Computed values

gas-phase silylation Pt(CH3)2(1,5-C8H12) + SiH2Cl2 → Pt(SiHCl2)(CH3)(1,5-C8H12) + CH4, cod: 1,5-cyclooctadiene
functional: transition-state theory with Eckart tunneling on ωB97M-V//ωB97X-D3(BJ)
remark: not checked against measurements
log10 of the fraction of collisions leading to reaction at 100 °C (high-pressure limit): -13.1
log10 of the fraction of collisions leading to reaction at 200 °C (high-pressure limit): -11.7
log10 of the fraction of collisions leading to reaction at 300 °C (high-pressure limit): -10.8
log10 of the fraction of collisions leading to reaction at 400 °C (high-pressure limit): -10.2

gas-phase oxidative addition Ru(cymene) + H2S → RuH(cymene)(SH), cymene: p-cymene
functional: transition-state theory with Eckart tunneling on ωB97M-V//ωB97X-D3(BJ) (ωB97X-V for some structures)
remark: this method missed its lab check on rates; in ωB97M-V at 300 °C it's limited by collisions, so only an upper bound; needs a change of spin, so may be far slower; overstated, as the saddle lies below the reactants; may be far slower at low pressure
log10 of the per-collision reaction efficiency for the triplet channel at 100 °C in the high-pressure limit: 0.0
log10 of the per-collision reaction efficiency for the triplet channel at 200 °C in the high-pressure limit: 0.0
log10 of the per-collision reaction efficiency for the triplet channel at 300 °C in the high-pressure limit: 0.0
log10 of the per-collision reaction efficiency for the triplet channel at 400 °C in the high-pressure limit: 0.0